Simulation summary

- InGaSSe (R3m): PBE+D3(BJ) formation enthalpy -0.54 eV atom⁻¹
- Ba2SrCaTi4O12 (Imm2): PBE (remark: doubtful: it includes the strain energy of another functional's geometry) energy of mixing ΔE$_{mix}$ (reference states: BaSrTi$_{2}$O$_{6}$ and BaCaTi$_{2}$O$_{6}$, both in space group Cm) 0.693 meV per atom
- monoclinic KO$_{3}$Cl (P2$_{1}$/m, No. 11), (010) surface, 16.8 Å thick: PBEsol specific surface energy 0.18 J/m2
- B1 ZnO, neutral Zn vacancy, 54-site supercell: HSE06+D3(BJ)-ATM (remark: doubtful) net magnetic moment of the simulation cell (spin only) 2 μ_B
- rock-salt TiN (Fm$\bar{3}$m, No. 225), (001) surface, 6.3 Å thick: LDA work function Φ 3.15 eV [experiment: TiN (Fm-3m): work function = 4.7 eV]
- NaSbTe2 (P3m1), (11-20) surface, 10.4 Å film: PBEsol slab thickness d between the centres of the outermost atoms 8.120 angstrom
- TaN (P-62m), neutral N vacancy, 36-atom cell, Ta-rich: PET-OMat-S (machine-learned potential) energy of formation 0.57 eV
- Janus SnSSe (P3m1, No. 156), isolated sheet, 3 layers thick: HSEsol calculated lowest direct bandgap 1.695 eV